Simulation summary

We ran DFT (r2SCAN) on a neutral Pb vacancy in Ca2 O4 Pb1 (space group Pbam) and found that its vacancy-induced Δμ_tot is 0.00 μB.

We ran r²SCAN+rVV10 on a neutral Ag vacancy in Ag1 Te1 Tl1 (space group I4/m) and found that its vacancy-induced Δμ_tot is 0.00 μB.

When a neutral Zr vacancy in Ba1 Te3 Zr1 (space group Pnma) is calculated with r²SCAN+rVV10, the vacancy-induced Δμ_tot is 0.00 μB.

We ran DFT (r2SCAN) on a neutral N vacancy in Hf3 N4 Na1 (space group P6_3/mmc) and found that its vacancy-induced Δμ_tot is 0.00 μB.

We ran r²SCAN+U on a neutral Mn vacancy in Na2MnO3 (space group C2/m) and found that its vacancy-induced Δμ_tot is 5 μB.

We ran DFT (r2SCAN) on a neutral Ni vacancy in AuBe5-type UNi5 and found that its vacancy-induced Δμ_tot is -0.93 μB.

We ran DFT (r2SCAN) on a neutral S vacancy in Ga2 S4 Zn1 (space group P-42m) and found that its vacancy-induced Δμ_tot is 0.00 μB.

We ran DFT (r2SCAN) on a neutral O vacancy in Ca1 Hg1 O2 (space group R-3m) and found that its vacancy-induced Δμ_tot is 0.00 μB.

When a neutral N vacancy in Mo1 N1 Zr1 (space group P4/nmm) is calculated with DFT (r2SCAN), the vacancy-induced Δμ_tot is 0.00 μB.

We ran DFT (r2SCAN) on a neutral O vacancy in Ca2 Ge1 O4 (space group Pnma) and found that its vacancy-induced Δμ_tot is 0.00 μB.

We ran r²SCAN+rVV10 on a neutral Zn vacancy in Ag5 Ba2 Zn5 (space group Amm2) and found that its vacancy-induced Δμ_tot is 0.00 μB.

When a neutral S vacancy in Al1 Bi1 S3 (space group Ama2) is calculated with HSE06+D3, the vacancy-induced Δμ_tot is 0.00 μB.

We ran DFT (r2SCAN) on a neutral N vacancy in N1 Si1 Zr2 (space group P6_3/mmc) and found that its vacancy-induced Δμ_tot is 0.00 μB.

When a neutral O vacancy in Cr1 Mn2 O9 Pb2 (space group P-1) is calculated with r²SCAN+U, the vacancy-induced Δμ_tot is 2 μB.

We ran r²SCAN+rVV10 on a neutral As vacancy in As2 Ge1 Se4 (space group R-3m) and found that its vacancy-induced Δμ_tot is 0.00 μB.

When a neutral N vacancy in Zr2ON2 (space group Ibca) is calculated with DFT (r2SCAN) (remark: unsure), the vacancy-induced Δμ_tot is 0.00 μB.

We ran DFT (r2SCAN) on a neutral S vacancy in Cd5Te4S (space group R3m) and found that its vacancy-induced Δμ_tot is 0.00 μB.

When a neutral O vacancy in AlTa2O6 (space group P42/mnm) is calculated with DFT (r2SCAN), the vacancy-induced Δμ_tot is 0.00 μB.

We ran DFT (r2SCAN) on a neutral N vacancy in LiMoN2 (space group R3m) and found that its vacancy-induced Δμ_tot is -6.23 μB.

We ran DFT (r2SCAN) on a neutral Cu vacancy in Cu2 Ga1 Te3 (space group Cc) and found that its vacancy-induced Δμ_tot is 0.00 μB.

We ran DFT (r2SCAN) on a neutral Sn vacancy in Ca1 Pd1 Sn1 (space group Pnma) and found that its vacancy-induced Δμ_tot is 0.00 μB.

We ran r²SCAN+rVV10 on a neutral Te vacancy in Bi2 Pb2 Te5 (space group P-3m1) and found that its vacancy-induced Δμ_tot is 0.00 μB.

When a neutral Te vacancy in tetragonal TlInTe2 (space group I4/mcm) is calculated with r²SCAN+rVV10, the vacancy-induced Δμ_tot is 0.00 μB.

We ran DFT (r2SCAN) on a neutral O vacancy in Ba3Ge2B6O16 (space group P-1) and found that its vacancy-induced Δμ_tot is 0.00 μB.